Calculated properties

Ni9Sn2S2 [I-4m2, tetragonal] by r²SCAN => real part of the dielectric function at 633 nm -13, ε″(633 nm) 18
Y2Ru2Sn2C [C2/m, monoclinic] by r²SCAN => calculated VBM–CBM gap 0.00 eV
Cs3PmHo2S6 [C2/m, monoclinic] by r2SCAN+rVV10 => formation energy per atom -2.16 eV per atom
YPtAg [Cmcm] by r²SCAN => stiffness coefficient c11 159 GPa, stiffness coefficient c12 100 GPa, stiffness coefficient c13 98.0 GPa, stiffness coefficient c22 135 GPa, stiffness coefficient c23 78.3 GPa, stiffness coefficient c33 157 GPa
SbP2O6F2 [P-3, trigonal] by r2SCAN+rVV10 => magnetic moment 0.00 μB per atom
TaRh2 [Pnma, orthorhombic] by r²SCAN => compression modulus 255 GPa
Mg6Ge2Si [Immm, orthorhombic] by GW (G0W0 from r2SCAN) => calculated lowest direct bandgap 1.03 eV, VBM quasiparticle weight Z 0.76, quasiparticle weight at the conduction band minimum 0.78, calculated E_gap with SO coupling 0.72 eV, calculated direct band gap with SOC 1.03 eV
TiW [P21/m] by r²SCAN => stiffness coefficient c11 295 GPa, stiffness coefficient c12 160 GPa, stiffness coefficient c13 165 GPa, stiffness coefficient c22 296 GPa, stiffness coefficient c23 154 GPa, stiffness coefficient c33 252 GPa
BaPuBr4 [C2/c, monoclinic] by r2SCAN+rVV10 => electron effective mass m_e* along the c direction 0.82 m_0
YTaGa [P4/nmm] by r²SCAN => calculated E_gap with SO coupling 0.00 eV
CaBiO3 [C2/c] by r²SCAN => first-neighbor distance r(Bi–O) 2.10 angstrom, first-neighbor distance r(Ca–O) 2.33 angstrom
LiInSnSe4 [I-4, tetragonal] by r2SCAN+rVV10 => n(In 5s) per atom summed over filled states 1.0, centre of gravity of the occupied In 5s states with respect to the top of the valence band -5.70 eV, n(In 5p) per atom summed over filled states 1.6, n(Sn 5s) per atom summed over filled states 1.2, centre of gravity of the occupied Sn 5s states with respect to the top of the valence band -7.56 eV, n(Sn 5p) per atom summed over filled states 2.0
Sr3Ag4Si2 [C2/m, monoclinic] by r²SCAN => hyperbolic window width 0.25 eV, average interband ε₂ between 800 and 2500 nm 27
CdBiSb [C2/m] by r2SCAN+rVV10 => resistivity–mean free path product along the worst axis 14.4 ×10⁻¹⁶ Ω m²
Sr2YbPaO6 [R-3m, rhombohedral] by r²SCAN => energy above the convex hull 102 meV per atom, cohesive energy of the solid 6.32 eV per atom, ρ 6.88 g/cm^3, formation energy per atom including spin-orbit coupling -3.443 eV per atom
Tb3Cu4Ge4 [Immm] by r²SCAN => mean atoms-in-molecules (AIM) charge on Tb 1.55 e, mean atoms-in-molecules (AIM) charge on Cu -0.23 e, mean atoms-in-molecules (AIM) charge on Ge -0.93 e